First-principles data

| Formula | Space group | System | Method | Remark | Result |
|---|---|---|---|---|---|
| AlAg2Co2As | No. 156 | - | DFT (PBE) | - | density of states within about 0.2 eV of the Fermi level 0.737 states/eV per atom; spin polarisation near the Fermi level -11.12 % |
| ordered NbAs0.25P0.75 | No. 5 | +3% [010] uniaxial strain | r2SCAN meta-GGA | doubtful | density of states within about 0.2 eV of the Fermi level 0.116 states/eV per atom |
| AsMn2SbO6 | No. 160 | -1.5% equibiaxial strain in (0001) | DFT (PBE) | - | density of states within about 0.2 eV of the Fermi level 0.142 states/eV per atom; spin polarisation near the Fermi level 100 %; largest spin moment on one atom 3.726 μB; energy relative to the unstrained cell 4.719 meV/atom; mean in-plane stress, positive in tension -3.634 GPa |
| WTiCN | No. 160 | - | r2SCAN meta-GGA | - | density of states within about 0.2 eV of the Fermi level 0.320 states/eV per atom; mean Fermi velocity 6.408 10⁵ m/s |
| AlCd | No. 166 | - | DFT (PBEsol) | - | density of states within about 0.2 eV of the Fermi level 0.361 states/eV per atom; shear modulus (Hill average) 18.47 GPa; Young's modulus (Hill average) 50.89 GPa; energy relative to the Fd-3m structure -95.75 meV/atom; Poisson's ratio (Hill average) 0.377; longitudinal speed of sound in a polycrystal 3.922 km/s |
| wurtzite gallium bismuthide | - | pressurized to 2 GPa | r2SCAN meta-GGA | - | density of states within about 0.2 eV of the Fermi level 0.035 states/eV per atom |
| AlHf | No. 187 | +2% [1-100] uniaxial strain, lateral dimensions fixed | vdW-DF-cx | - | density of states within about 0.2 eV of the Fermi level 1.101 states/eV per atom; mean Fermi velocity 3.716 10⁵ m/s; energy relative to the unstrained cell 2.994 meV/atom; uniaxial stress, positive in tension 2.477 GPa |
| Mo3Ta | No. 223 | - | DFT (PBEsol) | - | density of states within about 0.2 eV of the Fermi level 0.772 states/eV per atom |